orthorhombic Si$_{2}$CGe (Fmm2, #42), (110)-oriented surface, 13.0 Å film by PET-OMat-S (machine-learned potential) -> surface formation energy 0.98 J m-2
monoclinic Ti$_{3}$AgAl$_{4}$ (P2/m, #10) by PET-MAD-S 1.6 (machine-learned potential) -> arithmetic mean of the Voigt and Reuss shear moduli 52.32 GPa, VRH Young's modulus 135.1 GPa, ν (Hill average) 0.291
orthorhombic SrMg$_{2}$Ag (Cmcm, #63), (001)-oriented surface, 16.9 Å film by HSE -> E$_{vac}$ − E$_{F}$ 3.29 eV
MgPbSnS3 (P3m1), (11-20) surface, 7.9 Å film by r²SCAN -> electron affinity 3.20 eV
orthorhombic Al$_{8}$P$_{7}$As (Amm2, #38), neutral Al vacancy (site 5 of 6), 32-atom cell, from the pure elements by DFT-LDA (remark: doubtful: it includes the strain energy of another functional's geometry) -> E$_{f}$ 4.28 eV
tetragonal CrFePt6 (P4/mmm) by PBEsol+DMFT -> maximum long-time d-shell magnetic moment in the paramagnetic phase 3.587 μB, largest instantaneous d-shell magnetic moment 3.818 μB
tetragonal Y$_{2}$MnPt$_{3}$Ga$_{4}$ (P$\bar{4}$m2, #115), neutral Y vacancy, 30-atom cell by PBEsol+DMFT -> maximum long-time d-shell magnetic moment in the paramagnetic phase 3.273 μB, largest instantaneous d-shell magnetic moment 3.478 μB
cubic CrIr$_{3}$ (Pm$\bar{3}$m, #221), (311)-oriented surface, 6.8 Å film by r2SCAN+rVV10 -> density of states N(E) averaged over approximately E$_{F}$ ± 0.2 eV 0.918 states/eV per atom, spin polarisation of the electronic states near the Fermi level 27.46 %, max. atomic spin moment m$_{s}$ 3.277 μB
Hf2ZnN, (11-20) film, about 10 Å thick (on the ordered crystal's own axes), with Mn for the outermost Zn by HSE -> magnetic moment per atom 0.39 μB/atom
orthorhombic Cd$_{5}$S$_{2}$Se$_{3}$ (Imm2, #44) by GGA-PBEsol -> calculated band gap 0.55 eV
orthorhombic Sc$_{2}$NiPtSe$_{7}$ (Imma, #74) by vdW-DF (remark: doubtful: it includes the strain energy of another functional's geometry) -> ΔH$_{f}$ -0.79 eV atom⁻¹
rhombohedral CaNi$_{4}$O$_{8}$ (R$\bar{3}$m, #166), Ni-site Sb (site 2 of 2), 1 in 8 by r²SCAN -> density of states N(E) averaged over approximately E$_{F}$ ± 0.4 eV 0.205 states/eV per atom, spin polarisation of the electronic states near the Fermi level 20.88 %, cell spin magnetic moment 4.993 μB, max. atomic spin moment m$_{s}$ 1.694 μB
MgAuCu2 (I4/mmm) by GGA-PBEsol -> volume per atom 14.2 Å³/atom
rhombohedral LaPdAuAg (R3m, #160) by r²SCAN -> volume per atom 22.3 Å³/atom
orthorhombic Ag$_{2}$ZnF$_{5}$ (Cmcm, #63) by r2SCAN+SOC -> density of states N(E) averaged over approximately E$_{F}$ ± 0.4 eV 0.470 states/eV per atom
tetragonal Zn$_{4}$S$_{3}$Te (P$\bar{4}$m2, #115), neutral S vacancy (site 2 of 2), 32-atom cell by EV93 -> calculated largest gap near E$_{F}$ 1.883 eV, calculated occupied-unoccupied gap 1.883 eV
cubic MoAl (Fd$\bar{3}$m, #227), (110)-oriented surface, 8.7 Å film by HSE -> density of states N(E) averaged over approximately E$_{F}$ ± 0.2 eV 0.457 states/eV per atom
monoclinic Na$_{2}$HOBr (P2$_{1}$/m, #11) by MACE-MPA-0+D3(BJ) (machine-learned potential) -> ΔH$_{f}$ -1.67 eV atom⁻¹
tetragonal CaSn$_{2}$S$_{3}$ (I4/mmm, #139) by optPBE-vdW -> hole effective mass m$_{h}$* harmonically averaged over directions 0.097 m0
SrCaSn, slab model of the (110) surface, about 11 Å thick, with Mg for the outermost Ca by GGA-PBEsol -> ionization energy 3.41 eV
orthorhombic Pt$_{2}$CuAl$_{6}$ (Immm, #71) by r²SCAN -> density of states N(E) averaged over approximately E$_{F}$ ± 0.4 eV 0.379 states/eV per atom
orthorhombic Na$_{5}$InO$_{4}$ (Pmmn, #59), (010)-oriented surface, 7.6 Å film by MACE-MPA-0+D3(BJ) (machine-learned potential) -> surface formation energy 0.91 J m-2
monoclinic In$_{2}$Al$_{4}$N$_{3}$P$_{3}$ (Cm, #8) by optB86b-vdW (remark: doubtful: it includes the strain energy of another functional's geometry) -> ΔH$_{f}$ -0.39 eV atom⁻¹
Mo2RhCo5 (Amm2), Ta substituting for Mo (site 1 of 2), 1 in 8 by GGA-PBEsol -> cell spin magnetic moment 6.129 μB, max. atomic spin moment m$_{s}$ 0.519 μB
Ca4Bi2AsPO12 (Cm) by r²SCAN -> ΔH$_{f}$ -2.54 eV atom⁻¹
tetragonal InGa$_{4}$As$_{2}$Sb$_{3}$ (I$\bar{4}$m2, #119) by HSE (remark: doubtful: it includes the strain energy of another functional's geometry) -> ΔH$_{f}$ -0.28 eV atom⁻¹
tetragonal Hf$_{2}$Nb$_{2}$CN$_{3}$ (P4/mmm, #123), Hf-site Mo (next to 6 N), 1 in 8 by MS-B86bl (remark: doubtful: it includes the strain energy of another functional's geometry) -> substitution energy E$_{sub}$ 3.00 eV
Y3PtZn3Si2 (P-62m) by GGA-PBEsol (remark: without LO-TO splitting) -> highest optical phonon frequency at Γ 314 1/cm
Sn2LaBi3Pb2O12 (R3) by MACE-MPA-0+D3(BJ) (machine-learned potential) -> arithmetic mean of the Voigt and Reuss shear moduli 27.04 GPa, VRH Young's modulus 71.23 GPa, elastic constant C$_{11}$ 146.4 GPa, elastic constant C$_{12}$ 90.40 GPa, elastic constant C$_{13}$ 40.22 GPa, elastic constant C$_{33}$ 55.45 GPa
tetragonal Sc$_{2}$RuZn$_{2}$ (I4/mmm, #139) by r²SCAN -> ΔH$_{f}$ -0.48 eV atom⁻¹
trigonal SrMgAg$_{2}$In$_{2}$ (P$\bar{3}$m1, #164), (10$\bar{1}$0)-oriented surface, 12.3 Å film by N12 -> E$_{vac}$ − E$_{F}$ 3.76 eV
tetragonal Mn$_{3}$Co$_{5}$Ni$_{2}$ (P4/mmm, #123) by GGA-PBEsol (remark: not the ground state) -> volume per atom 10.3 Å³/atom